We ran DFT (PBE) on C14 HfFe2 (P63/mmc) and found that its magnetization M is 1.0 μ_B/atom. In experiments on HfFe2 (MgCu2 type, Fd-3m), the saturation moment per atom is 0.973 μB.

We ran DFT-LDA on GaAl2As3 (Cmcm) and found that its calculated bandgap energy is 0.0 eV.

We ran DFT (PBEsol) on Zr4O7Te (Pmm2) ([010] axis strained by +2.4%, remaining dimensions unchanged) and found that its strain energy is 5.737 meV/atom and its uniaxial stress (tension positive) is 5.291 GPa.

When open-framework Si (Si24) (Cmcm) is calculated with revPBE (remark: doubtful: it includes the strain energy of another functional's geometry), the E − E(diamond structure) is 84.61 meV/atom.